Computed values

formula & theory & remark & migration barrier of the pair of substitutional Ta and a vacancy on Cu sites (along [001]) [eV] & migration barrier of the pair of substitutional Ta and a vacancy on Cu sites (along [1-30]) [eV] & migration barrier of the Ta interstitial or interstitialcy (along [001]) [eV] & migration barrier of the Ta interstitial or interstitialcy (along [1-30]) [eV] \\
\hline
Ta diffusion within the Σ5 symmetric tilt grain boundary with (310) boundary plane and [001] tilt axis in fcc Cu & GGA-PBEsol & the same calculation in r2SCAN missed its lab check & 1.34 & 1.60 & 1.52 & 1.85 \\